Simulation summary

Calculations on GeNbSb (P4/nmm) with GGA-PBEsol yield a phonon-limited electrical resistivity at 300 K in the lowest-resistivity direction of 31.79 μΩ-cm, a resistivity anisotropy ρ_max/ρ_min of 1.40, a Ziman resistivity ρ_e-ph at T = 77 K of 4.75 μΩ-cm, a phonon-limited (1/ρ)(dρ/dT) at T = 300 K of 0.37 % per K, a τ_Drude(300 K) of 28.3 fs and a PBEsol plasma energy of 2.22 eV.
With r2SCAN meta-GGA, we obtain for In₂Mg (P3̄m1) a phonon-limited electrical resistivity at 300 K in the lowest-resistivity direction of 10.92 μΩ-cm, a resistivity anisotropy ρ_max/ρ_min of 1.02, a phonon-limited resistivity at 77 K from the Ziman formula (r2SCAN) of 2.47 μΩ-cm, a temperature coefficient of resistivity (TCR) due to electron-phonon scattering at 300 K, calculated with r2SCAN of 0.341 % per K, a τ_Drude (300 K, r2SCAN) of 5.9 fs and an unscreened plasma frequency ω_p from the r²SCAN functional of 8.71 eV.
With GGA-PBEsol, we obtain for CInSc₂ (P6₃/mmc) a phonon-limited electrical resistivity at 300 K in the lowest-resistivity direction of 20.96 μΩ-cm, a resistivity anisotropy ρ_max/ρ_min of 33.91, a Ziman resistivity ρ_e-ph at T = 77 K of 6.15 μΩ-cm, a phonon-limited (1/ρ)(dρ/dT) at T = 300 K of 0.35 % per K, a τ_Drude(300 K) of 11.3 fs and a PBEsol plasma energy of 3.74 eV.
With r2SCAN meta-GGA, we obtain for hexagonal MoP a phonon-limited electrical resistivity at 300 K in the lowest-resistivity direction of 9.09 μΩ-cm, a resistivity anisotropy ρ_max/ρ_min of 1.38, a phonon-limited resistivity at 77 K from the Ziman formula (r2SCAN) of 0.96 μΩ-cm, a temperature coefficient of resistivity (TCR) due to electron-phonon scattering at 300 K, calculated with r2SCAN of 0.41 % per K, a τ_Drude (300 K, r2SCAN) of 14.5 fs and an unscreened plasma frequency ω_p from the r²SCAN functional of 5.51 eV.
Calculations on Pd3PbBiS2 (R-3m) with GGA-PBEsol yield a phonon-limited electrical resistivity at 300 K in the lowest-resistivity direction of 30.43 μΩ-cm, a resistivity anisotropy ρ_max/ρ_min of 1.89, a Ziman resistivity ρ_e-ph at T = 77 K of 9.61 μΩ-cm, a phonon-limited (1/ρ)(dρ/dT) at T = 300 K of 0.35 % per K, a τ_Drude(300 K) of 6.9 fs and a PBEsol plasma energy of 4.00 eV.
Calculations on LiPt3Zn2H (P4/mmm) with GGA-PBEsol yield a phonon-limited electrical resistivity at 300 K in the lowest-resistivity direction of 3.12 μΩ-cm, a resistivity anisotropy ρ_max/ρ_min of 1.53, a Ziman resistivity ρ_e-ph at T = 77 K of 0.71 μΩ-cm, a phonon-limited (1/ρ)(dρ/dT) at T = 300 K of 0.40 % per K, a τ_Drude(300 K) of 24.5 fs and a PBEsol plasma energy of 7.01 eV.
Calculations on GeNi₂Sr (P6₃/mmc) with GGA-PBEsol yield a phonon-limited electrical resistivity at 300 K in the lowest-resistivity direction of 7.71 μΩ-cm, a resistivity anisotropy ρ_max/ρ_min of 13.67, a Ziman resistivity ρ_e-ph at T = 77 K of 1.94 μΩ-cm, a phonon-limited (1/ρ)(dρ/dT) at T = 300 K of 0.355 % per K, a τ_Drude(300 K) of 15.2 fs and a PBEsol plasma energy of 5.37 eV.
With GGA-PBEsol, we obtain for BiMgPd (F4̄3m) a phonon-limited electrical resistivity at 300 K in the lowest-resistivity direction of 10.30 μΩ-cm, a resistivity anisotropy ρ_max/ρ_min of 1.00, a Ziman resistivity ρ_e-ph at T = 77 K of 1.96 μΩ-cm, a phonon-limited (1/ρ)(dρ/dT) at T = 300 K of 0.35 % per K, a τ_Drude(300 K) of 13.7 fs and a PBEsol plasma energy of 5.90 eV.
With GGA-PBEsol, we obtain for Bi₂K (Fd3̄m) a phonon-limited electrical resistivity at 300 K in the lowest-resistivity direction of 26.85 μΩ-cm, a resistivity anisotropy ρ_max/ρ_min of 1.00, a Ziman resistivity ρ_e-ph at T = 77 K of 6.38 μΩ-cm, a phonon-limited (1/ρ)(dρ/dT) at T = 300 K of 0.34 % per K, a τ_Drude(300 K) of 4.4 fs and a PBEsol plasma energy of 6.40 eV.
Calculations on Zr3Pb (Cmcm) with GGA-PBEsol yield a phonon-limited electrical resistivity at 300 K in the lowest-resistivity direction of 50.39 μΩ-cm, a resistivity anisotropy ρ_max/ρ_min of 1.36, a Ziman resistivity ρ_e-ph at T = 77 K of 10.36 μΩ-cm, a phonon-limited (1/ρ)(dρ/dT) at T = 300 K of 0.35 % per K, a τ_Drude(300 K) of 9.1 fs and a PBEsol plasma energy of 3.01 eV.
With r2SCAN meta-GGA, we obtain for As₂GeLu₃Ru₃ (P6̄2m) a phonon-limited electrical resistivity at 300 K in the lowest-resistivity direction of 5.02 μΩ-cm, a resistivity anisotropy ρ_max/ρ_min of 39.61, a phonon-limited resistivity at 77 K from the Ziman formula (r2SCAN) of 2.56 μΩ-cm, a temperature coefficient of resistivity (TCR) due to electron-phonon scattering at 300 K, calculated with r2SCAN of 0.355 % per K, a τ_Drude (300 K, r2SCAN) of 25.8 fs and an unscreened plasma frequency ω_p from the r²SCAN functional of 3.64 eV.
Calculations on ZrNiIr2 (P4/mmm) with GGA-PBEsol yield a phonon-limited electrical resistivity at 300 K in the lowest-resistivity direction of 11.29 μΩ-cm, a resistivity anisotropy ρ_max/ρ_min of 1.32, a Ziman resistivity ρ_e-ph at T = 77 K of 1.91 μΩ-cm, a phonon-limited (1/ρ)(dρ/dT) at T = 300 K of 0.36 % per K, a τ_Drude(300 K) of 13.6 fs and a PBEsol plasma energy of 5.41 eV.